According to DFT-r2SCAN, a Ni interstitial defect in Zr4C3N in #166 has a Ni–host binding energy for a single guest atom of -4.25 eV, a relaxation volume Ω_rel of an interstitial nickel atom of 13.8 Å³ and a Δμ_tot of the cell upon incorporation of a single Ni atom of 0.00 μ_B.

According to DFT-r2SCAN, a Ni interstitial defect in AlZr4N3 in #194 has a Ni–host binding energy for a single guest atom of 0.80 eV, a relaxation volume Ω_rel of an interstitial nickel atom of 3.7 Å³ and a Δμ_tot of the cell upon incorporation of a single Ni atom of 0.00 μ_B.

At the r2SCAN+U level, a Ni interstitial defect in CeMn2Ge4O12 in #125 (remark: may include the filling of a band, with a doubt in its output) shows a Ni–host binding energy for a single guest atom of -0.45 eV.

According to DFT-r2SCAN, a Ni interstitial defect in TiAs (titanium arsenide) in #194 has a Ni–host binding energy for a single guest atom of 0.06 eV, a relaxation volume Ω_rel of an interstitial nickel atom of 7.7 Å³ and a Δμ_tot of the cell upon incorporation of a single Ni atom of 0.00 μ_B.